[r2SCAN meta-GGA] GeB2O3F2 [P31m, no. 157]: magnetization M = 0.00 μ_B/atom
[DFT (PBE)] Ti2CoAl [Fm-3m, no. 225]: magnetization M = 0.00 μ_B/atom
[r2SCAN meta-GGA] keatite (silica) [P43212, no. 96]: magnetization M = 0.00 μ_B/atom
[r2SCAN+rVV10] Li2PdI4 [I4/m]: magnetization M = 0.00 μ_B/atom
[DFT (PBE)] Dy2Ni3B6 [Cmmm, no. 65] (remark: 4f moments left out): magnetization M = 0.00 μ_B/atom
[DFT (PBE)] CsPdP [P4/nmm]: magnetization M = 0.00 μ_B/atom
[DFT (PBE)] K2PtBr6 (potassium hexabromoplatinate(IV)) [P21/c, no. 14]: magnetization M = 0.00 μ_B/atom
[r2SCAN+D4] AsPS2Br4 [P1, no. 1]: magnetization M = 0.00 μ_B/atom